DFT results

We ran DFT-r2SCAN on SnZr2 in P63/mmc and found that its Drude plasma energy (mean over directions) is 1.590 eV, its Drude plasma energy (along c) is 2.189 eV, its resistivity times mean free path, ρλ (mean over directions) is 69.35 10⁻¹⁶ Ω m² and its resistivity times mean free path, ρλ (along c) is 38.81 10⁻¹⁶ Ω m². When Zn3Au2Ni in P4/mmm is calculated with DFT-r2SCAN (remark: doubtful), the Drude plasma energy (mean over directions) is 7.565 eV and the Drude plasma energy (in the basal plane) is 7.911 eV. We ran DFT-PBEsol on InSc2ZnN in P4/mmm (in the MgSc2InN lattice) (remark: doubtful) and found that its Drude plasma energy (mean over directions) is 3.467 eV, its Drude plasma energy (along c) is 3.299 eV and its resistivity times mean free path, ρλ (along c) is 27.23 10⁻¹⁶ Ω m². When YLaAg in Cmcm is calculated with DFT-PBEsol (remark: doubtful), the Drude plasma energy (mean over directions) is 3.368 eV and the resistivity times mean free path, ρλ (mean over directions) is 15.40 10⁻¹⁶ Ω m². When Sn2LaBaGe2 in P-3m1 is calculated with DFT-PBEsol, the Drude plasma energy (mean over directions) is 3.491 eV, the Drude plasma energy (in the basal plane) is 4.038 eV, the Drude plasma energy (along c) is 1.988 eV, the resistivity times mean free path, ρλ (mean over directions) is 24.19 10⁻¹⁶ Ω m², the resistivity times mean free path, ρλ (in the basal plane) is 18.85 10⁻¹⁶ Ω m² and the resistivity times mean free path, ρλ (along c) is 55.78 10⁻¹⁶ Ω m². When WMo5 in P4/mmm is calculated with DFT-PBEsol, the Drude plasma energy (mean over directions) is 8.227 eV, the Drude plasma energy (in the basal plane) is 8.318 eV, the Drude plasma energy (along c) is 8.041 eV, the resistivity times mean free path, ρλ (mean over directions) is 6.445 10⁻¹⁶ Ω m², the resistivity times mean free path, ρλ (in the basal plane) is 6.378 10⁻¹⁶ Ω m² and the resistivity times mean free path, ρλ (along c) is 6.584 10⁻¹⁶ Ω m². When ZrCuGe in I4/mmm is calculated with DFT-PBEsol (remark: doubtful), the Drude plasma energy (mean over directions) is 4.030 eV, the Drude plasma energy (in the basal plane) is 4.200 eV, the Drude plasma energy (along c) is 3.666 eV and the resistivity times mean free path, ρλ (along c) is 21.56 10⁻¹⁶ Ω m². When YZnP in P-6m2 (on the lattice of YCuP) is calculated with optPBE-vdW (remark: doubtful), the Drude plasma energy (mean over directions) is 1.775 eV, the Drude plasma energy (in the basal plane) is 1.895 eV, the Drude plasma energy (along c) is 1.507 eV and the resistivity times mean free path, ρλ (along c) is 85.50 10⁻¹⁶ Ω m². We ran DFT-PBEsol on AlW3Nb2 in R-3m (remark: doubtful) and found that its Drude plasma energy (mean over directions) is 4.254 eV and its Drude plasma energy (along c) is 4.120 eV. When In2Cu in P4/nmm is calculated with DFT-r2SCAN, the Drude plasma energy (mean over directions) is 8.168 eV, the Drude plasma energy (in the basal plane) is 8.489 eV, the Drude plasma energy (along c) is 7.485 eV, the resistivity times mean free path, ρλ (mean over directions) is 9.834 10⁻¹⁶ Ω m², the resistivity times mean free path, ρλ (in the basal plane) is 9.130 10⁻¹⁶ Ω m² and the resistivity times mean free path, ρλ (along c) is 11.63 10⁻¹⁶ Ω m². When InIr2Ti in I4/mmm (in the HfIr2In lattice) is calculated with DFT-PBEsol (remark: doubtful), the Drude plasma energy (mean over directions) is 4.659 eV, the Drude plasma energy (in the basal plane) is 2.190 eV, the resistivity times mean free path, ρλ (mean over directions) is 15.61 10⁻¹⁶ Ω m² and the resistivity times mean free path, ρλ (in the basal plane) is 67.36 10⁻¹⁶ Ω m². We ran DFT-r2SCAN on HfTiB4 in P6/mmm (1 + 1 superlattice) and found that its Drude plasma energy (mean over directions) is 4.149 eV, its Drude plasma energy (in the basal plane) is 4.331 eV, its Drude plasma energy (along c) is 3.757 eV, its resistivity times mean free path, ρλ (mean over directions) is 22.09 10⁻¹⁶ Ω m², its resistivity times mean free path, ρλ (in the basal plane) is 19.77 10⁻¹⁶ Ω m² and its resistivity times mean free path, ρλ (along c) is 28.85 10⁻¹⁶ Ω m². We ran DFT-PBEsol on SnCd3 in P4/mmm (in the In3Sn lattice) and found that its Drude plasma energy (mean over directions) is 8.822 eV, its Drude plasma energy (in the basal plane) is 8.829 eV, its Drude plasma energy (along c) is 8.807 eV, its resistivity times mean free path, ρλ (mean over directions) is 8.276 10⁻¹⁶ Ω m², its resistivity times mean free path, ρλ (in the basal plane) is 8.266 10⁻¹⁶ Ω m² and its resistivity times mean free path, ρλ (along c) is 8.297 10⁻¹⁶ Ω m². We ran DFT-r2SCAN on PdLuSi in P63/mmc and found that its Drude plasma energy (mean over directions) is 5.508 eV, its Drude plasma energy (in the basal plane) is 4.563 eV, its Drude plasma energy (along c) is 7.025 eV, its resistivity times mean free path, ρλ (mean over directions) is 11.02 10⁻¹⁶ Ω m², its resistivity times mean free path, ρλ (in the basal plane) is 16.34 10⁻¹⁶ Ω m² and its resistivity times mean free path, ρλ (along c) is 6.668 10⁻¹⁶ Ω m². We ran DFT-r2SCAN on Ca2Pd2Si in Immm (on the lattice of La2Pd2Si) and found that its Drude plasma energy (mean over directions) is 4.545 eV and its resistivity times mean free path, ρλ (mean over directions) is 16.07 10⁻¹⁶ Ω m². We ran DFT-PBEsol on Zn4LaCa in F-43m and found that its Drude plasma energy (mean over directions) is 4.203 eV, its resistivity times mean free path, ρλ (mean over directions) is 15.48 10⁻¹⁶ Ω m², its Poisson's ratio (Hill average) is 0.260, its longitudinal speed of sound in a polycrystal is 4.113 km/s, its transverse speed of sound in a polycrystal is 2.341 km/s and its elastic Debye temperature is 287.0 K. We ran DFT-r2SCAN on Ag2BaGe3 in P6/mmm and found that its Drude plasma energy (mean over directions) is 7.064 eV, its Drude plasma energy (in the basal plane) is 7.278 eV, its Drude plasma energy (along c) is 6.617 eV, its resistivity times mean free path, ρλ (mean over directions) is 11.54 10⁻¹⁶ Ω m², its resistivity times mean free path, ρλ (in the basal plane) is 11.19 10⁻¹⁶ Ω m² and its resistivity times mean free path, ρλ (along c) is 12.31 10⁻¹⁶ Ω m². We ran DFT-PBEsol on Al2GaN2P in P3m1 (-0.75% axial strain in the [11-20] direction) (remark: doubtful) and found that its Drude plasma energy (mean over directions) is 2.382 eV. When SnCuBa in P4/nmm (in the CaCuSn lattice) is calculated with DFT-r2SCAN, the Drude plasma energy (mean over directions) is 3.543 eV, the Drude plasma energy (in the basal plane) is 4.182 eV, the Drude plasma energy (along c) is 1.640 eV, the resistivity times mean free path, ρλ (mean over directions) is 19.12 10⁻¹⁶ Ω m², the resistivity times mean free path, ρλ (in the basal plane) is 14.13 10⁻¹⁶ Ω m² and the resistivity times mean free path, ρλ (along c) is 65.29 10⁻¹⁶ Ω m². When InAu2SnSb2 in P-4m2 is calculated with DFT-r2SCAN, the Drude plasma energy (mean over directions) is 5.157 eV, the Drude plasma energy (in the basal plane) is 5.152 eV, the Drude plasma energy (along c) is 5.167 eV, the resistivity times mean free path, ρλ (mean over directions) is 15.13 10⁻¹⁶ Ω m², the resistivity times mean free path, ρλ (in the basal plane) is 15.22 10⁻¹⁶ Ω m² and the resistivity times mean free path, ρλ (along c) is 14.94 10⁻¹⁶ Ω m². We ran DFT-r2SCAN on LaCuP in P63/mmc and found that its Drude plasma energy (mean over directions) is 3.240 eV, its Drude plasma energy (in the basal plane) is 3.571 eV, its Drude plasma energy (along c) is 2.446 eV, its resistivity times mean free path, ρλ (mean over directions) is 16.36 10⁻¹⁶ Ω m², its resistivity times mean free path, ρλ (in the basal plane) is 14.26 10⁻¹⁶ Ω m² and its resistivity times mean free path, ρλ (along c) is 23.20 10⁻¹⁶ Ω m². When Sn2Pd2AuSb in R-3m is calculated with DFT-PBEsol, the Drude plasma energy (mean over directions) is 5.400 eV, the Drude plasma energy (in the basal plane) is 4.908 eV, the Drude plasma energy (along c) is 6.269 eV, the resistivity times mean free path, ρλ (mean over directions) is 13.84 10⁻¹⁶ Ω m², the resistivity times mean free path, ρλ (in the basal plane) is 16.67 10⁻¹⁶ Ω m² and the resistivity times mean free path, ρλ (along c) is 10.34 10⁻¹⁶ Ω m². When LiIn3 in Pm-3m is calculated with DFT-PBEsol, the Drude plasma energy (mean over directions) is 8.840 eV and the resistivity times mean free path, ρλ (mean over directions) is 8.457 10⁻¹⁶ Ω m². We ran DFT-r2SCAN on Cd2Sr2SiGe in P4mm (in the Sr2Mg2SiGe lattice) (remark: doubtful) and found that its Drude plasma energy (mean over directions) is 1.665 eV, its Drude plasma energy (in the basal plane) is 2.015 eV, its resistivity times mean free path, ρλ (mean over directions) is 110.9 10⁻¹⁶ Ω m², its resistivity times mean free path, ρλ (in the basal plane) is 76.15 10⁻¹⁶ Ω m² and its resistivity times mean free path, ρλ (along c) is 1279 10⁻¹⁶ Ω m². We ran DFT-r2SCAN on ZnRhNiTa in I-4m2 (remark: doubtful) and found that its Drude plasma energy (mean over directions) is 1.651 eV, its Drude plasma energy (in the basal plane) is 1.810 eV, its resistivity times mean free path, ρλ (mean over directions) is 89.40 10⁻¹⁶ Ω m² and its resistivity times mean free path, ρλ (in the basal plane) is 77.42 10⁻¹⁶ Ω m². When NiTaP in P-6m2 is calculated with DFT-PBEsol (remark: doubtful), the Drude plasma energy (mean over directions) is 1.811 eV and the Drude plasma energy (in the basal plane) is 1.789 eV. When Cd2PtAg in P4/mmm is calculated with DFT-PBEsol, the Drude plasma energy (mean over directions) is 7.414 eV, the Drude plasma energy (in the basal plane) is 8.194 eV, the Drude plasma energy (along c) is 5.533 eV, the resistivity times mean free path, ρλ (mean over directions) is 10.27 10⁻¹⁶ Ω m², the resistivity times mean free path, ρλ (in the basal plane) is 8.552 10⁻¹⁶ Ω m² and the resistivity times mean free path, ρλ (along c) is 17.18 10⁻¹⁶ Ω m². We ran DFT-r2SCAN on RhPt5 in P-62m and found that its Drude plasma energy (mean over directions) is 6.847 eV, its Drude plasma energy (along c) is 5.542 eV, its resistivity times mean free path, ρλ (mean over directions) is 4.822 10⁻¹⁶ Ω m², its resistivity times mean free path, ρλ (in the basal plane) is 4.240 10⁻¹⁶ Ω m² and its resistivity times mean free path, ρλ (along c) is 6.644 10⁻¹⁶ Ω m². We ran DFT-r2SCAN on IrRu2Sc3 in P4/mmm (remark: doubtful) and found that its Drude plasma energy (mean over directions) is 6.611 eV and its Drude plasma energy (in the basal plane) is 6.627 eV. We ran DFT-r2SCAN on La3MgO in Pm-3m and found that its Drude plasma energy (mean over directions) is 4.361 eV and its resistivity times mean free path, ρλ (mean over directions) is 13.70 10⁻¹⁶ Ω m². We ran DFT-r2SCAN on ZrHfSi2As2 in P4mm and found that its Drude plasma energy (mean over directions) is 5.043 eV, its Drude plasma energy (in the basal plane) is 5.931 eV, its Drude plasma energy (along c) is 2.439 eV, its resistivity times mean free path, ρλ (mean over directions) is 15.48 10⁻¹⁶ Ω m², its resistivity times mean free path, ρλ (in the basal plane) is 11.40 10⁻¹⁶ Ω m² and its resistivity times mean free path, ρλ (along c) is 54.62 10⁻¹⁶ Ω m². We ran DFT-PBEsol on ordered Hf0.5Ti0.5Al2 in F-43m (remark: doubtful) and found that its Drude plasma energy (mean over directions) is 1.668 eV.